Calculated properties

bare InAs(110), etch step *In + *AsH2 + HF(g) → *In-F + AsH3(g) (HF turning AsH2 into AsH3; once the site has reacted with 2 HF), 1.57 nm² cell by r2SCAN+rVV10 (remark: the saddle covers only a later part of the step; charges from the smooth valence density) -> transition-state Bader charge q of the reacting arsenic atom 0.35 e, transition-state Bader charge q of the reacting fluorine atom -0.74 e, transition-state Bader charge q of the reacting hydrogen atom 0.30 e